{"formula": "a-In-Ga-O (cation ratio In:Ga = 2:1)", "case": "In atom (bonded to 5 O; 3.12 Å from the defect) at an O vacancy holding two H (charge 0; as two H on metals; the missing O was bonded to 4 In; nearest metals In at 2.2 Å, In at 2.2 Å, In at 2.3 Å, In at 2.4 Å and Ga at 3.7 Å)", "xc": "LAK on r2SCAN geometries", "remark": "such values missed their lab check, which had only other elements; a learned potential made the glass; the sign means little, as η is near 1", "quadrupole coupling C_Q of ¹¹⁵In [MHz]": -174}